{"compound": "a-InGaZnO4 (cooling rate 270 K/ps)", "system": "O atom (bonded to 2 Ga and 1 Zn; 3.74 Å from the defect) at interstitial H (charge +1; as a hydroxyl; nearest metals Ga at 2.3 Å, Ga at 2.7 Å, Zn at 2.7 Å, In at 2.8 Å and Zn at 3.0 Å)", "method": "HSE06 on r²SCAN geometries", "remark": "such values missed their lab check; a learned potential made the glass", "NQCC C_Q for ¹⁷O [MHz]": 4.32}